At the DFT-r2SCAN level, MgIn4Bi (Cmcm) shows an optical absorption per unit volume of a small spherical particle in water between 400 and 700 nm of 6.2 μm²/μm³ and an optical absorption per unit volume of a small spherical particle in water between 700 and 1350 nm of 1.6 μm²/μm³. At the DFT-r2SCAN level, hexagonal holmium trihydroxide shows a C11 of 124 GPa, a C12 of 50.9 GPa, a C13 of 68.2 GPa, a C33 of 194 GPa and a C44 of 34.4 GPa. According to DFT-r2SCAN, AmCu2LaO6Sr (No. 107) has an atomic volume of 13 Å3/atom. According to DFT-HSE06, C16H12CdN10S2 (No. 2) has a calculated Eg^dir of 4.17 eV and a calculated band gap in the presence of spin-orbit coupling of 4.15 eV. At the DFT-r2SCAN level, Ag3Zn5 (No. 65) shows a ħω_p (intraband, unscreened) of 8.72 eV, a minimum unscreened plasma energy over polarizations of 8.47 eV, a lowest-energy plasmon of 10.12 eV, a −ε1/ε2 at 633 nm of 0.56, a solar absorptivity of the opaque material of 22 % and a luminous transmittance T_lum for a 10 nm thin film of 21 %. According to DFT-r2SCAN, CZn3Zr3 (No. 227) has a Zr 4d partial density of states at the Fermi level per eV per Zr atom of 1.22, a Zn 3d partial density of states at the Fermi level per eV per Zn atom of 0.017 and a C 2p partial density of states at the Fermi level per eV per C atom of 0.066. According to DFT-r2SCAN, C3NS4Sc8 (No. 166) has a bulk modulus B of 137 GPa. According to DFT-r2SCAN, YAlO3 (Pnma) has an electron mass parallel to the a-axis of 1.1 mₑ, an effective mass of electrons along the crystallographic b axis of 2.7 mₑ and a me* along c of 4.3 mₑ.